[HSE] GaAl3P4 (space group No. 215), copper interstitial defect, ordered alloy, chemical potentials referenced to the elemental phases (remark: a lower state may be missing; not checked against measurements): formation energy (EF = Eg/2) = 0.96 eV, preferred defect charge q with the electron chemical potential at mid-gap = 1 e, ΔEf(q = +1) with the Fermi energy at the VBM = -0.19 eV
[r²SCAN+rVV10 with HSE06 band edges] GaAlSb2 (space group P-4m2), interstitial W, an ordered alloy, with the pure elements as reservoirs (remark: a lower state may be missing; not checked against measurements): formation energy (EF = Eg/2) = 4.30 eV, preferred defect charge q with the electron chemical potential at mid-gap = 0.00 e